First-principles data

Li3P [P6/mmm] by PBEsol → average high-frequency dielectric constant 5.317, n_avg (long-wavelength limit, mean over directions) 2.306